DFT results

GaAl3P4 [P-43m], H_P defect, an ordered alloy by DD-RSH-CAM -> H–Al nearest-neighbour bond length for charge +2 1.90 angstrom, off-center displacement of H (charge state +2) 0.84 angstrom, H–Al nearest-neighbour bond length for charge 0 1.80 angstrom, off-center displacement of H (charge state 0) 1.27 angstrom, H–Al nearest-neighbour bond length for charge -1 1.70 angstrom, off-center displacement of H (charge state -1) 1.26 angstrom